Task: estimate the r2SCAN+rVV10 result for Nb2FePtSn2 (I-42d) ((100) in-plane biaxial strain of -1.5%).
Answer: volume 18 Å³ per atom

Q: What does r2SCAN give for InGa3P3As (P3m1)?
A: The volume is 22 Å³ per atom.

Task: estimate the PET-OMat-S (machine-learned potential) result for CdHfN2 (R-3m).
Answer: volume 13 Å³ per atom

Task: estimate the rVV10 result for W3MoS5Se3 (P3m1).
Answer: volume 20 Å³ per atom

Q: What does PBEsol+D3 give for Al2PAs (P-4m2) (-1% biaxial strain in the (110) plane)?
A: The volume is 21 Å³ per atom.

Task: estimate the r2SCAN result for WAgNi4 (F-43m).
Answer: volume 12 Å³ per atom

Task: estimate the rev-vdW-DF2 result for AuSnSb2 (Cmmm) (at 1 GPa).
Answer: volume 27 Å³ per atom

Task: estimate the PBEsol result for Tl2H2I3Br (Fmm2).
Answer: volume 31 Å³ per atom

Q: What does GFN1-xTB (tight binding) give for Pd7Cd (Fm-3m)?
A: The volume is 16 Å³ per atom.

Task: estimate the BEEF-vdW result for Ti5Pd (Cmmm) (+1% uniaxial strain along [100]).
Answer: volume 17 Å³ per atom

Task: estimate the HISS result for TiSiC2 (R3m) ((0001) in-plane biaxial strain of +1%).
Answer: volume 12 Å³ per atom

Q: What does PBEsol give for ZnCdI4 (P222_1)?
A: The volume is 39 Å³ per atom.

Q: What does LAK give for Mg2PbSiAs4 (I-4)?
A: The volume is 27 Å³ per atom.

Q: What does r2SCAN+rVV10 give for La2NiInC (P4/mmm)?
A: The volume is 22 Å³ per atom.

Task: estimate the PET-MAD-S 1.6 (machine-learned potential) result for In6PBi4Sb (P3m1).
Answer: volume 36 Å³ per atom

Task: estimate the rMS-RPBEl result for WMoPt2 (I4/mmm).
Answer: volume 15 Å³ per atom

Q: What does r2SCAN give for MgHg2Se3 (Cm)?
A: The volume is 28 Å³ per atom.

Task: estimate the Stillinger-Weber (force field) result for CdZn4Se4Te (Imm2).
Answer: volume 25 Å³ per atom

Q: What does PBEsol give for IrTaO4 (I41md)?
A: The volume is 11 Å³ per atom.

Q: What does PBEsol give for Mg2HfZrPt4 (P4/mmm)?
A: The volume is 17 Å³ per atom.

Q: What does HSE06 give for AlIn3N2PAs (P1) (uniaxial [001] strain of -2%)?
A: The volume is 19 Å³ per atom.

Q: What does optB86b-vdW give for LaYRu2Si2 (P4mm)?
A: The volume is 20 Å³ per atom.

Task: estimate the CHGNet 0.3.0 (machine-learned potential) result for MoGaO3 (P2_1/m) (remark: not the ground state).
Answer: volume 13 Å³ per atom

Task: estimate the r2SCAN+rVV10 result for Zr2S3Te (P3m1) ((0001) in-plane biaxial strain of +1%).
Answer: volume 25 Å³ per atom